Calculations on trigonal Co2Al3 in P-3m1, trigonal with DFT-PBEsol yield a cell volume per atom of 13.3 Å^3/atom. Calculations on tetragonal Bi2Mn2Ba in I4/mmm, tetragonal (at 1.5 GPa) with DFT-PBEsol yield a cell volume per atom of 26.4 Å^3/atom. Calculations on monoclinic Ga2Au2Se3S in Cm, monoclinic with rVV10 yield a cell volume per atom of 26.4 Å^3/atom. Calculations on orthorhombic AlCuRu in Fmmm, orthorhombic with DFT-PBEsol yield a cell volume per atom of 13.2 Å^3/atom.